{"compound": "L12 TiPd3", "space_group": "Pm-3m, no. 221", "system": "Li at the Pd position, 1 out of 24", "method": "PET-OMat-S (machine-learned potential)", "ΔE_sub [eV]": 0.8}
{"compound": "Al5NAs4", "space_group": "Cm, no. 8", "system": "neutral Al vacancy (site 1 of 5), 30-atom supercell, elemental reference states", "method": "DFT-PBEsol", "remark": "doubtful", "E_form [eV]": 3.5}
{"compound": "ferropseudobrookite (FeTi2O5)", "system": "(001) surface, 10.0 Å thick film", "method": "PET-OMat-S (machine-learned potential)", "E_surf [J/m2]": 1.0}
{"compound": "LaNiO6I(11-20) slab", "space_group": "P312, no. 149", "system": "5.2 Å thick film", "method": "DFT-PBEsol", "E_surf [J/m2]": 0.7}
{"compound": "Sc3Rh4Cu(10-10) slab", "space_group": "R-3m, no. 166", "system": "5.1 Å thick film", "method": "DFT (r2SCAN)", "E_surf [J/m2]": 2.0}
{"compound": "InSbSeTe2", "system": "neutral Se vacancy in a sheet, 35-atom cell", "method": "HSEsol", "calculated max. energy gap near EF [eV]": 0.935, "calculated E_gap (HOMO-LUMO) [eV]": 0.935}
{"compound": "GdScSb(001) slab", "space_group": "P4/nmm, no. 129", "system": "8.2 Å thick film", "method": "MACE-MPA-0 (machine-learned potential)", "E_surf [J/m2]": 0.5}
{"compound": "BaTb2PdO5", "space_group": "P4/mbm, no. 127", "method": "hybrid DFT (HSE06)", "calculated E_gap (HOMO-LUMO) [eV]": 3.911, "highest spin moment of any atom [μ_B]": 5.886}
{"compound": "RbKCa2Sb2", "space_group": "P4mm", "system": "Sr substituting for Rb, 1 in 4", "method": "EV93", "total spin magnetic moment of the cell [μ_B]": 0.999, "highest spin moment of any atom [μ_B]": 0.038}
{"compound": "Eu3B2O6", "space_group": "R-3c", "system": "Be substituting for B, 1 in 8", "method": "DFT-PBEsol", "total spin magnetic moment of the cell [μ_B]": 83, "highest spin moment of any atom [μ_B]": 6.683}
{"compound": "FeCo2", "space_group": "P-3m1, no. 164", "system": "Cu at the Fe position, 1 out of 12", "method": "DFT (r2SCAN)", "ΔE_sub [eV]": 0.8}
{"compound": "Mg4RhNi", "space_group": "I422, no. 97", "system": "neutral Ni on the Mg site, supercell of 24 atoms", "method": "DFT (LDA)", "density of states N(E) averaged over approximately EF ± 0.4 eV [states/eV per atom]": 0.565}